DFT results

crystal & symmetry & case & method & remark & result \\
\hline
Er4PSe3 & #65 & - & r²SCAN & - & ΔHf -2.01 eV per atom \\
Pd3Te8 & R-3 & (11-20) surface & r²SCAN+rVV10 & - & work function Φ 4.81 eV \\
CdAlSbTe & Pmn21 & - & r²SCAN+rVV10 & - & m*_DOS,e 0.11 m_e; hole density-of-states effective mass 0.63 m_e; minimum interband spacing to the next-higher band over near-edge electron states 0.22 eV; electron effective mass in the lightest direction 0.11 m_e; electron effective mass in the heaviest direction 0.12 m_e; energy separation between the CBM and the opposite-spin conduction band edge 0.00 eV \\
wurtz-stannite CdAg2GeS4 & - & - & an optimally tuned hybrid (PBE-based) & - & tuned amount of Fock exchange in the short range 26.5 %; Wannier spread Ω of the orbital used for tuning 2.19 Å² \\
GeAs4Se8 & F-43m & (110) surface & r²SCAN+rVV10 & perhaps lowered by a distortion & surface energy σ 0.26 J/m^2 \\
TaMo5 & C2/m & - & r²SCAN & - & volume 16.0 Å³/atom \\
TaLaBa2O6(11-1) & #12 & - & r²SCAN & with the H2O split & E_ads(H2O) on a metal or metalloid ion -1.71 eV; adsorption energy difference (CO minus H2O) at a metal or metalloid cation site 1.31 eV \\
RhAsTe & #198 & - & r²SCAN+rVV10 & - & volume 19.7 Å³/atom \\